Compound & Symmetry & Theory & Reflectance at 450 nm [%] & Reflectance at 550 nm [%] & Reflectance at 633 nm [%] & Reflectance at 650 nm [%] \\
\hline
Sc$_2$Ge & #62 & r²SCAN & 45 & 48 & 49 & 50 \\